Calculated properties

Formula & Case & Method & Remark & Energy required to remove the H atom to a free atom, with the Fermi level at the VBM of amorphous InGaZnO$_{4}$ [eV] & Binding energy of H relative to a free H atom (positive if bound), Fermi level at midgap of amorphous InGaZnO$_{4}$ [eV] & Detachment energy of hydrogen as a free atom when the Fermi level lies at the conduction band edge of amorphous InGaZnO$_{4}$ [eV] \\
\hline
Al substituting for Ga together with added H near the amorphous SiO$_{2}$/amorphous InGaZnO$_{4}$ interface (structural model 2) & 6.4 Å into the amorphous InGaZnO4 from interface 1 & HISS & one site in one model; not checked against measurements & 6.46 & 4.68 & 2.91 \\